Calculated properties

| Crystal | System | Method | Mean length of the stretching bonds [Å] | Cartesian force constant between the bond's two atoms (along the bond) [eV/Å²] | Share of the named motion in the band [%] |
|---|---|---|---|---|---|
| α-cristobalite SiO2(101) surface with 4.9 single silanol groups per nm² | band of the Si-O stretch of O bonded to Hf and Si (mixed with the Hf-O stretch of O bonded to Hf and Si; one mode per cell) at the reacting site before the step O-HfCl3* + MeOH → O-HfCl2(OMe)* + HCl (earlier: HfCl4 binds at O-H and loses Cl as HCl), cell area 1.6 nm² | r2SCAN+rVV10 | 1.620 | 23.5 | 54 |